[r2SCAN on HSE06 geometries] wurtzite AlN [P63mc], C on N's site next to Li on Al's site, charge 0, spin 1/2, about Cs symmetry, nucleus: Al with 3 N at 1.87 to 1.89 Å and 1 C at 2.21 Å, 2.21 Å from the atom with the most spin, mean of 2 alike (remark: this charge is never the stable one): quadrupole coupling eQVzz/h of ²⁷Al = 12.5 MHz, net spin on the atom (in its Voronoi cell) = 0.049 electrons
[r2SCAN meta-GGA] C on Ga's site with added H near the interface of Si3N4 on the polar faces of GaN, 5.7 Å deep in GaN, interface 1, Ga-face (0001) GaN/Si3N4 (remark: one site in one model; the passivant doesn't stay bonded at the defect; this method missed its lab check): N-H bond length (charge state +2) = 1.009 Å, harmonic N-H stretch wavenumber (charge state +2) = 3574 cm-1, anharmonic N-H stretch wavenumber (charge state +2) = 3417 cm-1, harmonic N-D stretch wavenumber (charge state +2) = 2612 cm-1, anharmonic N-D stretch wavenumber (charge state +2) = 2527 cm-1
[DFT (PBEsol)] clean Si(001)-2×1, band of the Sn-H stretch of SnH bonded to three Si (one mode per cell) at the reacting site after the step AsH3(g) → AsH2* + H* (at the two atoms of one dimer (bare Si and bare Sn)), 2.4 nm² cell (remark: the product may have lower forms): mean length of the stretching bonds = 1.721 Å
[LAK with a full core hole on r2SCAN geometries] amorphous In-Ga-Zn-O (In:Ga:Zn = 2:3:1), O atom (neighbours Ga at 1.87 Å (which has 4 O), In at 2.15 Å (5 O), In at 2.18 Å (6 O); 2.6 Å from the defect) at an O vacancy (charge +2; the missing O was bonded to 1 In and 2 Ga; nearest metals Ga at 2.2 Å, In at 2.3 Å, Ga at 2.4 Å, Ga at 3.4 Å and Zn at 3.5 Å) (remark: such values missed their lab check; a learned potential made the glass): shift of the onset of the O K-edge absorption (relative to the same atom without the defect) = 0.03 eV, shift of the centroid of the O K-edge absorption (relative to the same atom without the defect) = -0.31 eV
[r2SCAN+rVV10] (101)-oriented α-cristobalite SiO2 with 4.9 × 10¹⁴ surface F atoms/cm², surface Si atom (bonded to F and 3 O, and to N of the adsorbate; 1.2 Å below the adsorbate-free surface's top heavy atom) beside intact adsorbed SiMe2(NMe2)2, adsorbate coverage of 0.61 per nm²: bond length Si-F = 1.63 Å, shortest bond length Si-O = 1.65 Å, longest bond length Si-O = 1.71 Å, bond length Si-N (to the adsorbate) = 2.04 Å
[harmonic transition-state theory on rev-vdW-DF2] the reaction Rh(EtCp)* → Rh* + (EtCp)* on Rh(211) (remark: this method missed its lab check on barriers; an adsorbate's ring lies on the surface, and has nearly left its metal; an earlier saddle may be higher): log10 of the forward rate constant in s⁻¹ (200 °C) = 6.5, log10 of the forward rate constant in s⁻¹ (300 °C) = 7.6, log10 of the forward rate constant in s⁻¹ (400 °C) = 8.4
[harmonic transition-state theory on RPBE//rev-vdW-DF2] Al3Ti(110) surface reaction TiBr4* → TiBr3* + Br* (Al-terminated slab, 17.1 at./nm² of preadsorbed Al), lateral cell area: 1.4 nm² (remark: DFT didn't follow the whole path; may be too fast, as any rise to the separated fragments isn't counted): log10 of the reaction probability per collision from the gas (300 °C) = -6.9
[HSE06 hybrid DFT] monoclinic hafnium(IV) oxide, C(O)–Sn(Hf) pair, on O bonded to 4 Hf at 2.20 Å on average, magnetization 1 μB per cell at charge -1 and 0 μB per cell at charge -2 (remark: one charge is never the lowest (negative U); the host also self-traps holes; such energies were too low in their lab check): vertical emission energy if radiative (hole capture at charge -2) = 2.05 eV, vertical photoionization energy (hole release from charge -1) = 4.01 eV
[RPBE//r2SCAN+rVV10] initially bare hexagonal La2O3(0001) surface with 2 Cl in place of each of 5.8 O per nm², A = 1.20 nm² per surface cell (remark: a rebuilt layer, which a real surface needn't reach): shift of the vacuum level from the unmodified surface (against the potential deep in the slab) = 1.26 eV
[HSE06 hybrid DFT] interstitial O near the interface of SiO2 on the polar faces of 4H-SiC (model 3), 4.6 Å into the 4H-SiC from interface 1, the Si face, (0001), of 4H-SiC against SiO2, bonded to 1 C + 1 Si at charge 0, bonded to 3 Si at charge -2 (remark: one site in one model; one charge is only metastable; this method missed its lab check): vertical level above valence band of 4H-SiC (charge -1 to 0) = 3.03 eV, relaxation energy after the vertical transition (charge -1 to 0) = 0.43 eV, mass-weighted displacement ΔQ between the charge states (0/-1) = 1.0 amu^½ Å
[harmonic transition-state theory on optB88-vdW//rev-vdW-DF2] the reaction CH2CHCH* → CH2CCH* + H* on Al/Rh-terminated RhAl(110) precovered with 5.9 Al(CH3) per nm², 1.01 nm² cell (remark: the same calculation in rev-vdW-DF2 missed its lab check on clean surfaces' barriers; an adsorbed state may be short-lived; the barrier may be far too high, as the path may not begin at the reactant's lowest pose; the layer rearranges into a higher form than its reference, and a lower one may exist; only an estimate, as no saddle converged): log10 of the backward rate constant in s⁻¹ (300 °C, per site at unit coverages) = 6.9
[ωB97X-D3(BJ)] gas-phase ligand metathesis Zr(N(CH3)2)4 + SiH2Cl2 ⟶ Zr(N(CH3)2)3Cl + SiH2ClN(CH3)2: reaction entropy at 298 K and 1 bar = -2.2 J/(mol K), zero-point contribution to the reaction enthalpy = 6.8 kJ/mol
[r2SCAN meta-GGA] m-zirconium(IV) oxide, Ga(Zr)–Ta(Zr) pair, ground-state configuration in each charge state (remark: the supercell may bias an open shell's anisotropy; not checked against measurements): slope of the formation energy with tensile biaxial strain in the (001) plane (charge -1, Fermi level at the valence band top) = 176 meV/%, slope of the formation energy with tensile strain under uniaxial stress along [100] (charge -1, Fermi level at the valence band top) = -17 meV/%
[DFT (PBEsol)] Ge(100)-(2×1), with one SH and one H on each dimer, and every SH on the same side of the row, band of the S-H stretch of weakly hydrogen-bonded SH bonded to Ge (one mode per cell) at the reacting site before the step S-H* + HfCl4 → S-HfCl3* + HCl, 1.3 nm² cell (remark: not checked against measurements; rough, from few k-points): infrared intensity (per cell, summed over both in-plane directions) = 480 km/mol
[r2SCAN on HSE06 geometries] zircon-type ZrSiO4, La(Zr)–H(i) pair, charge -1, spin 1/2, about C1 symmetry, nucleus: Zr with 8 O at 2.15 to 2.36 Å, with the most spin (remark: this charge is never the stable one): net spin on the atom (in its Voronoi cell) = 0.652 electrons
[G0W0@ωB97X-D3(BJ)//ωB97X-D3(BJ)] gaseous SiBr(NMe2), name: bromo(dimethylamido)silicon: binding energy of occupied level 7 (counted from the highest, with levels of like energy grouped) = 14.5 eV, binding energy of occupied level 8 (counted from the highest, with levels of like energy grouped) = 14.7 eV, binding energy of occupied level 9 (counted from the highest, with levels of like energy grouped) = 15.9 eV, binding energy of occupied level 10 (counted from the highest, with levels of like energy grouped) = 16.2 eV, binding energy of occupied level 11 (counted from the highest, with levels of like energy grouped) = 17.4 eV